Simulation summary

Formula; Symmetry; Case; Theory; Remark; Result
trigonal MgHgZn2Te4; P3m1; -; PBEsol; -; mean electron mass 0.06 electron masses
tetragonal ScHfP2; P4/mmm; -; BEEF-vdW; -; "density of states within about 0.2 eV of the Fermi level 0.337 states/eV per atom; mean Fermi velocity 7.285 10⁵ m/s; shear modulus (Hill average) 78.29 GPa; Young's modulus (Hill average) 193.7 GPa; elastic constant C11 218.7 GPa; elastic constant C12 110.2 GPa"
monoclinic Al2S2Se; Cc; -; PBEsol; -; mean electron mass 0.26 electron masses
cubic Mg6GeO8; Fm-3m; -; PBEsol; -; "mean electronic relative permittivity 3.229; long-wavelength refractive index (mean over directions) 1.797; birefringence (extraordinary less ordinary index) 0.000"
MgHg3SeTe3; Amm2; -; HSE06; doubtful: it includes the strain energy of another functional's geometry; energy of formation -0.46 eV per atom
orthorhombic La2ZnIn; Pmm2; -; WC; -; "density of states within about 0.2 eV of the Fermi level 0.926 states/eV per atom; mean Fermi velocity 2.454 10⁵ m/s"
tetragonal BaAg2Se2; I4/mmm; -; WC; -; volume 24.0 Å³ per atom
trigonal MgBe5S2Te4; P3m1; under uniaxial strain of +1.5% in the [0001] direction; TPSSh; -; volume 21.6 Å³ per atom
fluorite CdF2; Fm-3m; under uniaxial strain of -0.75% in the [111] direction; r2SCAN; -; lowest optical phonon at the zone centre (negative if imaginary) 229.3 cm⁻¹
Hg4C4PN7; P1; -; r2SCAN+rVV10; -; "density 6.181 g/cm³; mean distance to the nearest neighbour 1.468 Å; lattice constant a 5.361 Å; lattice constant b 7.083 Å; lattice constant c 7.186 Å; mean distance from N to its nearest neighbour 1.225 Å"
Ba3GaO; Pm-3m; -; TPSS; -; energy of formation -1.20 eV per atom
cubic NbCo2Cu; Fm-3m; -; LDA; -; volume 11.7 Å³ per atom
Be2Zn2STe3; P-4m2; -; MS0; -; hole mass (harmonic mean over directions) 0.302 m_e
Ca2ThTe4; Cmmm; -; r2SCAN+D3(BJ)-ATM; -; static permittivity 12.2
ZrMo3S5Te3; P3m1; -; r2SCAN+D3(BJ); -; lowest optical phonon at the zone centre (negative if imaginary) 17.31 cm⁻¹
monoclinic Sr3CaCl4Br4; Cm; -; HSE06; doubtful: it includes the strain energy of another functional's geometry; energy of mixing from SrClBr and CaClBr in the P21/m structure 3.366 meV/atom